Calculated properties

SrRuFeB2 [I-4m2]; HISS; density of states within about 0.2 eV of the Fermi level 0.059 states/eV per atom; spin polarisation near the Fermi level 25.67 %; largest spin moment on one atom 2.186 μB
Ni6VTa [Cmmm, orthorhombic], +1% [100] uniaxial strain; DFT-PBEsol; density of states within about 0.2 eV of the Fermi level 0.557 states/eV per atom; energy relative to the unstrained cell 1.070 meV/atom; uniaxial stress, positive in tension 3.071 GPa
InRh2Ti [Fm-3m, cubic]; DFT (r2SCAN); density of states within about 0.2 eV of the Fermi level 0.858 states/eV per atom; mean Fermi velocity 2.706 10⁵ m/s
B2 NiAl [Pm-3m], +2% uniaxial strain along [110]; hybrid DFT (HSE06); density of states within about 0.2 eV of the Fermi level 0.305 states/eV per atom; mean Fermi velocity 9.476 10⁵ m/s; energy relative to the unstrained cell 2.442 meV/atom; uniaxial stress, positive in tension 2.728 GPa
Au5Sn [R32]; r2SCAN+D3(BJ)-ATM+SOC; density of states within about 0.2 eV of the Fermi level 0.263 states/eV per atom
Pt2ZnSi2 [C2/m, monoclinic]; r2SCAN+SOC; density of states within about 0.2 eV of the Fermi level 0.258 states/eV per atom
Sn2Rh [I4/mcm, tetragonal]; DFT-PBEsol; density of states within about 0.2 eV of the Fermi level 0.402 states/eV per atom
Al4Ni2ScY [Amm2, orthorhombic]; hybrid DFT (HSE06); density of states within about 0.2 eV of the Fermi level 0.325 states/eV per atom
SnPd5 [C2/m, monoclinic], biaxially strained by -3% in the (010) plane; hybrid DFT (HSE06); density of states within about 0.2 eV of the Fermi level 0.352 states/eV per atom; energy relative to the unstrained cell 17.12 meV/atom; mean in-plane stress, positive in tension -6.655 GPa
PdTiZr [P4/nmm, tetragonal], biaxially strained by +0.8% in the (001) plane; PBEsol+SOC; density of states within about 0.2 eV of the Fermi level 0.835 states/eV per atom
ordered In2S0.5Se1.5Te [R3m, rhombohedral]; optB86b-vdW; density of states within about 0.2 eV of the Fermi level 0.227 states/eV per atom
VCaO2H [P4/mmm, tetragonal]; r2SCAN+SOC (remark: not the ground state; doubtful); density of states within about 0.2 eV of the Fermi level 0.389 states/eV per atom
MnAl [Pm-3m], +1% biaxial strain in the (111) plane; TPSS; density of states within about 0.2 eV of the Fermi level 0.661 states/eV per atom; mean Fermi velocity 4.504 10⁵ m/s; spin polarisation near the Fermi level -42.41 %; largest spin moment on one atom 3.119 μB [observed: unstrained MnAl (τ, P4/mmm): ordered moment = 1.94 μB (for Mn)]
Zn3Pt2Sc [P6/mmm, hexagonal]; N12; density of states within about 0.2 eV of the Fermi level 0.573 states/eV per atom
ordered Sn0.375Si0.125Ge0.5 [Amm2, orthorhombic], biaxially strained by +1% in the (100) plane; optB88-vdW; density of states within about 0.2 eV of the Fermi level 0.091 states/eV per atom
TaTiCN [R-3m, rhombohedral]; DFT-PBEsol; density of states within about 0.2 eV of the Fermi level 0.335 states/eV per atom; shear modulus (Hill average) 199.9 GPa; Young's modulus (Hill average) 491.7 GPa; elastic constant C11 571.1 GPa; elastic constant C12 164.1 GPa; elastic constant C13 183.8 GPa